Calculated properties

| compound | symmetry | case | method | result |
|---|---|---|---|---|
| YSc₃InN₅ (yttrium scandium indium nitride) | I4mm | - | GGA-PBEsol | unit-cell parameter a 3.257 Å; unit-cell parameter c 22.91 Å; ρ 5.586 g cm⁻³; ⟨d_NN⟩ 2.232 Å; min. internuclear distance 2.156 Å |
| chalcopyrite CuAlSe2 | I-42d | (110) surface, 4.0 Å film | RPBE | electron affinity 3.01 eV |